When SiPh(OMe)3 adsorbed on amorphous SiO2 with 4.1 F per nm² (associative (non-dissociative) adsorption at 0.69 nm⁻²) is calculated with r2SCAN+rVV10 (remark: one small patch, and a learned potential made the glass; the surface is metastable, as it has a lower form), the shortest nonbonded O···Si distance between adsorbate O and surface Si is 3.18 Å.
We ran r2SCAN+rVV10 on H₂O₂ on Si(100)-(2×1) with each dimer atom capped by a single F (associative (non-dissociative) adsorption at 0.85 nm⁻²) (remark: at best metastable, as a reacted form is lower in r2SCAN+rVV10) and found that its shortest nonbonded O···Si distance between adsorbate O and surface Si is 3.01 Å, its largest change in O-O bond length on adsorption is -0.010 Å and its largest change in O-H bond length on adsorption is 0.006 Å.